First-principles data

- Pt₂AuCu [P4/mmm, tetragonal]: EAM (force field) c44 68.19 GPa, Poisson's ratio from the Hill-averaged bulk and shear moduli 0.398, longitudinal sound speed in the polycrystalline material 3.774 km s⁻¹, shear sound speed (polycrystalline) 1.552 km s⁻¹, Debye temperature from elastic wave velocities 215.0 K
- Hf3ZrTi2Au3Cu3 [Cmm2], -1.2% uniaxial strain along [001]: HISS calculated E_g 0.00 eV
- CsMgTlF₄ [I4mm, tetragonal]: DFT-PBEsol mean atomic volume 17.5 Å3/atom
- KNaCa₂F₂Br₄ [Amm2, orthorhombic]: r2SCAN+D4 conduction-band effective mass 0.40 mₑ